PET-OMAD-S (machine-learned potential) run on ordered Ga0.375Al0.625Sb [R3m] finished: mean atomic volume = 29 Å³/atom
rMS-RPBEl run on GaCo4Y [F-43m], uniaxially strained by -2% along [001] finished: mean atomic volume = 14 Å³/atom
DFT-PBEsol run on Zn2Cd2S3Te [R3m], -3% equibiaxial strain in (0001) finished: mean atomic volume = 23 Å³/atom
DFT-HSE06 run on ordered Au2Te0.5Se2.5 [I4/m] finished: mean atomic volume = 21 Å³/atom
GAM run on SnIn3AgAu [Pmm2] finished: mean atomic volume = 28 Å³/atom
HISS+SOC run on InGaAl2P2Sb2 [Pm] finished: mean atomic volume = 25 Å³/atom
DFT-r2SCAN run on Ag2Na2SeTe [P-6m2] finished: mean atomic volume = 24 Å³/atom
PBE0+SOC run on Zn3Pb2S2Te3 [R3m] finished: mean atomic volume = 31 Å³/atom
MACE-MPA-0 (machine-learned potential) run on Sc2MgO4 [Cmcm] finished: mean atomic volume = 11 Å³/atom
SevenNet-0 (machine-learned potential) run on InZr4N2S [P-6m2] finished: mean atomic volume = 16 Å³/atom
DFT-r2SCAN run on ZrLaAs [P4/nmm] finished: mean atomic volume = 25 Å³/atom
DFT-HSE06 run on K2SnZn2Te4 [C2/m] finished: mean atomic volume = 33 Å³/atom